Calculated properties

Task: estimate the ωB97M-V/SMD//B3LYP-D4 result for the first intermediate in the aqueous cleavage of the Si-Si bond of SiH2-SiH2 in the ring SiH2(SiH2)5 (a cluster model of amorphous silicon) by OH⁻ (3 further explicit waters, etchant at 1 mol/L, associative path; at this point: adduct).
Answer: charge of the departing Si atom in the intrinsic atomic orbital basis 0.01 e